## hexagonal Cr₂MoN₃ (P-62c)
BLYP results
remark: doubtful: it includes the strain energy of another functional's geometry
formation energy from the elements: -0.34 eV per atom

## trigonal ZnGePAs (P3m1)
PBE+D3 results
calculated energy band gap: 0.00 eV

## cubic ordered Cd₀.₂₅Zn₀.₇₅Se (P-43m)
DFT-PBEsol results
average volume per atom: 23.8 Å^3/atom

## trigonal ordered AlAs₀.₅P₀.₅ (P3m1), +3% biaxial strain in the (10-10) plane, other dimensions held
GW (G0W0@PBE) results
calculated energy band gap: 2.09 eV

## trigonal Cu₂ScAlO₄ (P-3m1)
DFT-PBE results
static dielectric constant κ: 11.7

## AgNi2SbO4 (P4/nmm)
PBE+U results
maximum site-projected spin moment: 1.780 μB

## 4H-stannic sulfide (P6₃mc), +1.6% biaxial strain in the (0001) plane
hybrid DFT (HSE06) results
calculated direct band gap: 2.239 eV
experiment: unstrained SnS2 (CdI2 type, P-3m1): smallest direct gap = 2.88 eV (single crystal, forbidden direct transitions, optical absorption)

## orthorhombic InAlPAs (Pmm2), at 2 GPa
DFT-PBE results
lowest optical phonon frequency at Γ (imaginary shown as negative): 76.07 cm⁻¹